α-aluminum oxide, Mg incorporated on the Al sublattice next to Hf incorporated on the Al sublattice, charge -1, spin 1/2, about C3 symmetry, nucleus: O with 4 Al at 1.86 to 1.98 Å, 3.37 Å from the atom with the most spin, mean of 3 alike
functional: r²SCAN on HSE06 geometries
¹⁷O CQ: 2.21 MHz
Voronoi spin population of the atom: 0.029 electrons

ordered Hf0.5Zr0.5O2 (space group Pc, monoclinic), Si incorporated on the Hf sublattice next to C incorporated on the O sublattice, polar orthorhombic phase, Hf and Zr in alternate (001) planes, charge +1, spin 1/2, on the O site with 2 Hf and 1 Zr at a mean 2.11 Å, about C1 symmetry, nucleus: O with 1 C at 1.44 Å, 1 Hf at 2.13 Å and 2 Zr at 2.26 to 2.87 Å, 1.44 Å from the atom with the most spin
functional: r²SCAN on HSE06 geometries
¹⁷O CQ: -7.64 MHz
Voronoi spin population of the atom: 0.078 electrons